Simulation summary

## Ru(0001) with one fcc-bound H atom per top-layer Ru atom, Si atom (bonded to H and 2 Cl, and to 3 Ru of the surface) of intact adsorbed SiCl2, coverage 0.99 per nm²
r²SCAN on r²SCAN+rVV10 geometries results
remark: a bond of the surface opens
ground-state Bader charge of Si: 2.04 e
Q_Bader of Si (final state, incl. core-hole charge): 1.12 e
adsorbate's uptake of Bader electrons in response to core ionisation (overstates the charge transfer): 1.18